## TiS3 [Cmcm, No. 63], (010) plane strained biaxially by -1.5%
r²SCAN+rVV10 results
strain energy: 4.407 meV/atom
half-trace of the in-plane stress tensor (compression negative): -2.573 GPa